With ωB97M-V/SMD//B3LYP-D4 with no outer waters, we obtain for the aqueous [Ce(H3SiO4)(OH)(H2O)6]²⁺ ion (square antiprismatic, singlet, ligand bound by 1 O, protonated at O ×3; ligand, in any protonation state: silicate) a Wiberg bond order from Ce to the ligand's O of 1.00, a Wiberg bond order from Ce to hydroxide of 1.27, a lowest Wiberg bond order from Ce to water of 0.32 and a highest Wiberg bond order from Ce to water of 0.36.